Calculated properties

At the r2SCAN on r2SCAN+rVV10 geometries level, a surface Si atom (bonded to 3 N, and to O of the adsorbate; 0.3 Å below the adsorbate-free surface's top heavy atom; Si-N 1.70 to 1.76 Å, Si-adsorbate O 1.77 Å) beside intact adsorbed CO2 on bare β-Si3N4(0001) (coverage 0.67 per nm²) (remark: the surface is metastable, as it has a lower form) shows a Bader charge of Si (ground state) of 3.06 e and a Bader charge of Si (with the core hole, counting its charge) of 2.95 e.